When the (100) surface of Mn4GaAl5 (space group C2/m) (11.8 Å film) is calculated with PBEsol+DMFT, the long-time d-shell moment in the paramagnet (maximum over sites) is 3.562 Bohr magnetons and the largest instantaneous d-shell magnetic moment is 3.686 Bohr magnetons.

When a Co atom occupying a Hf lattice site (6-fold site) in Hf₃Ge₂ (space group P4/mbm, tetragonal) (8.33% Co doping) is calculated with PBEsol+DMFT, the long-time d-shell moment in the paramagnet (maximum over sites) is 0.291 Bohr magnetons and the largest instantaneous d-shell magnetic moment is 1.479 Bohr magnetons.

When Sc substituting for Zr in Zr2TiAl (space group Fm-3m) (1 in 16) is calculated with PBEsol+DMFT, the long-time d-shell moment in the paramagnet (maximum over sites) is 1.327 Bohr magnetons and the largest instantaneous d-shell magnetic moment is 1.985 Bohr magnetons.

We ran PBEsol+DMFT on a neutral vacant Cu site (5-fold site) in Ca₂Cu₃NiAs₄ (space group P4̄m2, tetragonal) (30-atom host supercell) and found that its long-time d-shell moment in the paramagnet (maximum over sites) is 0.163 Bohr magnetons and its largest instantaneous d-shell magnetic moment is 0.993 Bohr magnetons.

We ran PBEsol+DMFT on Hf₃TiSe₈ (space group P3̄m1, trigonal) and found that its long-time d-shell moment in the paramagnet (maximum over sites) is 0.044 Bohr magnetons and its largest instantaneous d-shell magnetic moment is 1.444 Bohr magnetons.

We ran PBEsol+DMFT on the (10-10) surface of Ti5Co (space group P63/mmc) (9.4 Å film) and found that its long-time d-shell moment in the paramagnet (maximum over sites) is 0.338 Bohr magnetons, its largest instantaneous d-shell magnetic moment is 1.705 Bohr magnetons and its effective mass enhancement is 1.244.

When a (110)-oriented FePdAl₂ surface (space group P4/mmm, tetragonal) (8.3 Å slab) is calculated with PBEsol+DMFT, the long-time d-shell moment in the paramagnet (maximum over sites) is 1.150 Bohr magnetons, the largest instantaneous d-shell magnetic moment is 1.971 Bohr magnetons and the effective mass enhancement is 1.989.

When MnCu₂Zn₆ (space group C2/m, monoclinic) is calculated with PBEsol+DMFT (remark: not the ground state), the long-time d-shell moment in the paramagnet (maximum over sites) is 2.905 Bohr magnetons and the largest instantaneous d-shell magnetic moment is 3.134 Bohr magnetons.

When Co substituting for Ni (site 2 of 3) in Fe3Pt2Ni5 (space group P4/mmm) (20% Co) is calculated with PBEsol+DMFT, the long-time d-shell moment in the paramagnet (maximum over sites) is 2.400 Bohr magnetons and the largest instantaneous d-shell magnetic moment is 2.692 Bohr magnetons.

We ran PBEsol+DMFT on the (111) surface of Ti6Sn2O (space group Fm-3m) (9.5 Å film) and found that its long-time d-shell moment in the paramagnet (maximum over sites) is 0.560 Bohr magnetons, its largest instantaneous d-shell magnetic moment is 1.730 Bohr magnetons and its effective mass enhancement is 1.486.

We ran PBEsol+DMFT on a W atom occupying a Ti lattice site in Ti₂Pt₉In (space group P4/mmm, tetragonal) (1 out of 4) and found that its long-time d-shell moment in the paramagnet (maximum over sites) is 0.064 Bohr magnetons and its largest instantaneous d-shell magnetic moment is 1.545 Bohr magnetons.

We ran PBEsol+DMFT on CsVS₃ (space group P1̄, triclinic) and found that its long-time d-shell moment in the paramagnet (maximum over sites) is 0.596 Bohr magnetons and its largest instantaneous d-shell magnetic moment is 1.841 Bohr magnetons.

We ran PBEsol+DMFT on Cs₂Ag₂CrTe₄ (space group C2/m, monoclinic) and found that its long-time d-shell moment in the paramagnet (maximum over sites) is 3.564 Bohr magnetons and its largest instantaneous d-shell magnetic moment is 3.750 Bohr magnetons.

We ran PBEsol+DMFT on TaRh₂ (space group Pnma, orthorhombic) and found that its long-time d-shell moment in the paramagnet (maximum over sites) is 0.054 Bohr magnetons, its largest instantaneous d-shell magnetic moment is 1.249 Bohr magnetons and its effective mass enhancement is 1.082.

We ran PBEsol+DMFT on a Pb atom occupying an Al lattice site in manganese aluminum (space group P4/mmm, tetragonal) (1 out of 16) and found that its long-time d-shell moment in the paramagnet (maximum over sites) is 2.364 Bohr magnetons and its largest instantaneous d-shell magnetic moment is 2.825 Bohr magnetons.

When Ta2MnCo (space group P4/mmm) is calculated with PBEsol+DMFT, the long-time d-shell moment in the paramagnet (maximum over sites) is 0.884 Bohr magnetons and the largest instantaneous d-shell magnetic moment is 1.793 Bohr magnetons.

We ran PBEsol+DMFT on a (001)-oriented Ni₅GeAs₂ surface (space group Immm, orthorhombic) (5.6 Å slab) and found that its long-time d-shell moment in the paramagnet (maximum over sites) is 0.121 Bohr magnetons, its largest instantaneous d-shell magnetic moment is 1.012 Bohr magnetons and its effective mass enhancement is 1.442.

We ran PBEsol+DMFT on a (101̄0)-oriented Cr₃Fe₃GeAs₂ surface (space group P6̄2m, hexagonal) (10.2 Å slab) and found that its long-time d-shell moment in the paramagnet (maximum over sites) is 3.733 Bohr magnetons and its largest instantaneous d-shell magnetic moment is 3.926 Bohr magnetons.

When the (10-10) surface of BaMnP2Se8 (space group P-3) (15.8 Å film) is calculated with PBEsol+DMFT, the long-time d-shell moment in the paramagnet (maximum over sites) is 3.558 Bohr magnetons and the largest instantaneous d-shell magnetic moment is 3.755 Bohr magnetons.

When a (100)-oriented ScNi₂Al₂ surface (space group P4/nmm, tetragonal) (3.8 Å slab) is calculated with PBEsol+DMFT, the long-time d-shell moment in the paramagnet (maximum over sites) is 0.025 Bohr magnetons, the largest instantaneous d-shell magnetic moment is 0.953 Bohr magnetons and the effective mass enhancement is 1.070.

We ran PBEsol+DMFT on a (100)-oriented Pd₃Te₂ surface (space group Cmcm, orthorhombic) (3.9 Å slab) and found that its long-time d-shell moment in the paramagnet (maximum over sites) is 0.037 Bohr magnetons, its largest instantaneous d-shell magnetic moment is 0.746 Bohr magnetons and its effective mass enhancement is 1.040.

When a Mn atom occupying a Ni lattice site (site 2 of 3) in Y₂Ni₄GeSb₃ (space group C222, orthorhombic) (1 out of 12) is calculated with PBEsol+DMFT, the long-time d-shell moment in the paramagnet (maximum over sites) is 2.918 Bohr magnetons and the largest instantaneous d-shell magnetic moment is 3.187 Bohr magnetons.

We ran PBEsol+DMFT on Ni₄Cu₂Ag (space group Amm2, orthorhombic) and found that its long-time d-shell moment in the paramagnet (maximum over sites) is 0.330 Bohr magnetons, its largest instantaneous d-shell magnetic moment is 1.020 Bohr magnetons and its effective mass enhancement is 2.312.

We ran PBEsol+DMFT on a Pb atom occupying a Nb lattice site in C15 NbCr₂ (1 out of 8) and found that its long-time d-shell moment in the paramagnet (maximum over sites) is 0.228 Bohr magnetons and its largest instantaneous d-shell magnetic moment is 2.015 Bohr magnetons.

When a neutral Hf-on-Zn antisite defect (site 1 of 4) in HfTi₃Zn₈ (space group P3m1, trigonal) (36-atom host supercell) is calculated with PBEsol+DMFT, the long-time d-shell moment in the paramagnet (maximum over sites) is 0.757 Bohr magnetons and the largest instantaneous d-shell magnetic moment is 1.849 Bohr magnetons.

We ran PBEsol+DMFT on a neutral vacant Nb site in RuNbO₄ (space group R3̄m, rhombohedral) (24-atom host supercell) and found that its long-time d-shell moment in the paramagnet (maximum over sites) is 0.197 Bohr magnetons and its largest instantaneous d-shell magnetic moment is 1.378 Bohr magnetons.

When Te substituting for Se in Na2H4NiSe2O10 (space group P-1) (1 in 4) is calculated with PBEsol+DMFT, the long-time d-shell moment in the paramagnet (maximum over sites) is 1.881 Bohr magnetons and the largest instantaneous d-shell magnetic moment is 1.913 Bohr magnetons.

When the (0001) surface of FeCu2Al4 (space group R-3m) (13.2 Å film) is calculated with PBEsol+DMFT, the long-time d-shell moment in the paramagnet (maximum over sites) is 0.587 Bohr magnetons, the largest instantaneous d-shell magnetic moment is 1.698 Bohr magnetons and the effective mass enhancement is 1.504.

We ran PBEsol+DMFT on a Cr atom occupying a Mn lattice site in defect chalcopyrite manganese selenogallate (1 out of 5) and found that its long-time d-shell moment in the paramagnet (maximum over sites) is 4.798 Bohr magnetons and its largest instantaneous d-shell magnetic moment is 4.820 Bohr magnetons.

When a Pd atom occupying a Ti lattice site in half-Heusler TiPtGe (space group F4̄3m, cubic) (1 out of 8) is calculated with PBEsol+DMFT, the long-time d-shell moment in the paramagnet (maximum over sites) is 0.113 Bohr magnetons and the largest instantaneous d-shell magnetic moment is 1.583 Bohr magnetons.

We ran PBEsol+DMFT on Ti substituting for Zn in ZnTe (space group F-43m) (1 in 16) and found that its long-time d-shell moment in the paramagnet (maximum over sites) is 1.956 Bohr magnetons and its largest instantaneous d-shell magnetic moment is 2.160 Bohr magnetons.

We ran PBEsol+DMFT on a neutral Al-on-Fe antisite defect in TbFe₄Al₈ (space group I4/mmm, tetragonal) (26-atom host supercell) and found that its long-time d-shell moment in the paramagnet (maximum over sites) is 0.922 Bohr magnetons and its largest instantaneous d-shell magnetic moment is 1.877 Bohr magnetons.